First-principles data

Formula; Space group; Theory; Calculated energy band gap [eV]
tetragonal CsRbK2Se2; P4mm; DD-RSH-CAM; 3.89